crystal	space group	case	measured	theory	remark	result
NaKSe	F-43m	-	-	r2SCAN meta-GGA	-	formation energy -1.22 eV per atom
Sc₂RuZn₂	I4/mmm, #139	-	-	DFT (PBEsol)	without LO-TO splitting	highest zone-center phonon frequency 309 cm⁻¹
K₃H₂F	Immm, #71	at 1.5 GPa	-	DFT (PBEsol)	-	theoretical band gap 3.70 eV
BeAgVO₄	I4̄, #82	-	-	DFT (PBEsol)	-	volume 12.7 Å³ per atom
La₂PtAu	R3m, #160	-	-	PET-MAD-S 1.6 (machine-learned potential)	-	elastic constant C44 21.62 GPa; Poisson's ratio (Hill average) 0.381; longitudinal speed of sound in a polycrystal 2.865 km/s; transverse speed of sound in a polycrystal 1.256 km/s; elastic Debye temperature 137.9 K
ordered BaSe₀.₇₅Te₀.₂₅	Pmmm, #47	-	-	r2SCAN meta-GGA	-	volume 38.6 Å³ per atom
TiIrCu₂	P4/mmm, #123	-	-	DFT (PBEsol)	-	resistivity at 300 K 28.4 μΩ cm
SbSBr	C2/m	at 8 GPa	SbSBr (Pnma) at ambient pressure: optical gap 2.22 eV (optical absorption)	PBEsol+D3(BJ)	-	theoretical band gap 0.73 eV
Ti3Nb3W2Al4	I4/mmm	-	-	vdW-DF-C09	-	volume 16.3 Å³ per atom
BeZn₅Te₆	P3m1, #156	-	-	r2SCAN meta-GGA	-	volume 27.6 Å³ per atom
ordered TiTa₀.₅Nb₀.₅Ru₂	P4/mmm, #123	-	-	HSEsol+SOC	-	theoretical band gap 0.00 eV
Sn₂CN₄	Aea2, #41	+2.4% uniaxial strain along [001]	-	DFT (PBEsol)	-	volume 19.4 Å³ per atom
Zr₃Ti₃Sn₂P	P6̄2m, #189	-	-	BEEF-vdW	-	formation energy -0.71 eV per atom
LiHfRhPb	F4̄3m, #216	-	-	r2SCAN meta-GGA	-	volume 17.0 Å³ per atom
Al₂In	C2/m, #12	-	-	optPBE-vdW	doubtful	mean Fermi velocity 12.73 10⁵ m/s
Ba₂RuZnO₆	Fm3̄m, #225	+2% uniaxial strain along [111]	-	r2SCAN meta-GGA	not the ground state	lowest optical phonon at the zone centre (negative if imaginary) 112.7 cm⁻¹
MgCuSn	F4̄3m, #216	-	-	DFT (PBEsol)	-	density of states within about 0.2 eV of the Fermi level 0.342 states/eV per atom; mean Fermi velocity 9.971 10⁵ m/s; Drude plasma energy (mean over directions) 7.034 eV; resistivity times mean free path, ρλ (mean over directions) 10.70 10⁻¹⁶ Ω m²
La₃Rh₂In₃	P6̄2m, #189	-	-	HSE12s	-	density of states within about 0.2 eV of the Fermi level 0.588 states/eV per atom
Nb₆RhAu	Pm3̄, #200	-	-	DFT-LDA	doubtful: it includes the strain energy of another functional's geometry	formation energy -0.18 eV per atom
BAlNAs	R3m	-	-	DFT (PBEsol)	-	formation energy -0.22 eV per atom
Nb₃NiMo₄	P4/mmm, #123	-	-	HSEsol	without LO-TO splitting	highest zone-center phonon frequency 264 cm⁻¹
Cu₃AsSe₃S	R3m, #160	at 1 GPa	-	revTPSS	-	theoretical band gap 0.00 eV
Na₂YBiTe₄	P2/m, #10	-	-	vdW-DF-C09	-	formation energy -0.98 eV per atom
Ti₂Pb	Cmcm, #63	-	-	r²SCAN+SOC	-	volume 19.0 Å³ per atom